First-principles data

Q: What does r²SCAN give for Ni₂TbB₂C (space group I4/mmm, #139)?
A: The bulk modulus B0 is 196 GPa.

Task: estimate the r²SCAN result for Rh₄La₂SbAs₃ (space group P-4m2, #115).
Answer: magnetization M 0.09 Bohr magnetons per atom